Computed values

dissociation of adsorbed SiI2(CH3)2 into adsorbed SiI(CH3)2 and I on Cu(111)
functional: non-spin-polarized r2SCAN+rVV10//rev-vdW-DF2 in VASP
remark: the same calculation in rev-vdW-DF2 missed its lab check; these minima needn't be the lowest
forward reaction barrier relative to the local minimum directly before the TS: 0.426 eV
reverse activation barrier from the local minimum immediately after the transition state: 2.010 eV

reaction CH3CH2CH2* → CH3CH2CH* + H* on D023-ZrAl3(110)
functional: non-spin-polarized r2SCAN+rVV10//rev-vdW-DF2 in VASP
remark: the same calculation in rev-vdW-DF2 missed its lab check; these minima needn't be the lowest
forward reaction barrier relative to the local minimum directly before the TS: 1.259 eV
reverse activation barrier from the local minimum immediately after the transition state: 1.321 eV

reaction CH3C(C)CH* → CH3CC* + CH* on θ-CuAl2(101)
functional: non-spin-polarized r2SCAN+rVV10//rev-vdW-DF2 in VASP
remark: the same calculation in rev-vdW-DF2 missed its lab check; these minima needn't be the lowest
forward reaction barrier relative to the local minimum directly before the TS: 1.136 eV
reverse activation barrier from the local minimum immediately after the transition state: 0.321 eV

reaction AlH2(Cp)* → AlH(Cp)* + H* on Ni2Al3(10-11)
functional: non-spin-polarized r2SCAN+rVV10//rev-vdW-DF2 in VASP
remark: the same calculation in rev-vdW-DF2 missed its lab check; these minima needn't be the lowest
forward reaction barrier relative to the local minimum directly before the TS: 0.124 eV
reverse activation barrier from the local minimum immediately after the transition state: 0.040 eV